DFT results

* fluorinated monoclinic HfO2(001), with 7.6 bridging F per nm², surface O atom (bonded to 2 Hf, and to C of the adsorbate; 0.1 Å below the adsorbate-free surface's top heavy atom) beside reacted hexafluorobutadiene (split into C4F5 (on Hf and O) and F (on Hf)), coverage 0.95 per nm²: r²SCAN on r²SCAN+rVV10 geometries (remark: one of several forms of this termination; the surface is metastable, as it has a lower form; other products may be lower) Q<sub>Bader</sub> of O (ground state) -1.23 e, net Bader charge of the core-ionized oxygen atom, core-hole charge included -0.73 e